{"compound": "MgB9N", "space_group": "R-3m", "system": "H_{i} center", "method": "r2SCAN, against HSE06's band edges", "donor ionization energy ΔE_D from the conduction band edge [eV]": 0.67, "distance of the deepest charge transition level from the closer band edge [eV]": 0.67, "acceptor ionization energy ΔE_A from the valence band edge [eV]": 1.70, "H⁺ interstitial formation energy at the valence band edge [eV]": 0.96}